First-principles data

r2SCAN+D3(BJ) run on AlBAs2 in R3m, (11-20) surface, 7.3 Å film finished: E_vac − E_VBM = 5.4 eV
r2SCAN run on LaPtSbO6 in P312, (11-20) surface, 5.3 Å film finished: E_vac − E_VBM = 6.4 eV
HSE06 run on Zn2CdS3 in P31m, no. 157, (10-10) slab, d_slab = 17.5 Å finished: E_vac − E_VBM = 6.6 eV
HSE06 run on Rb2KAt3 in P-3m1, (11-20) surface, 7.8 Å film finished: E_vac − E_VBM = 5.5 eV